| formula | symmetry | case | functional | remark | energy of formation [eV] |
|---|---|---|---|---|---|
| Mo5W2Ta | I4/mmm, #139 | neutral Mo antisite on the W site, 32-atom cell, from the pure elements | SCAN+rVV10 | doubtful: it includes the strain energy of another functional's geometry | 0.04 |
| In7P2As4Sb | R3m, #160 | neutral missing P atom (site 1 of 2), 42-atom cell, from the pure elements | SevenNet-l3i5 (machine-learned potential) | - | 1.84 |
| Zn6PdCo | P4/mmm, #123 | neutral missing Co atom, 32-atom cell, from the pure elements | DFT-HSE06 | doubtful: it includes the strain energy of another functional's geometry | -0.56 |
| Sn3Ge9Si2 | P1, #1 | neutral missing Ge atom (site 4 of 9), 28-atom cell, from the pure elements | rev-vdW-DF2 | doubtful: it includes the strain energy of another functional's geometry | 1.37 |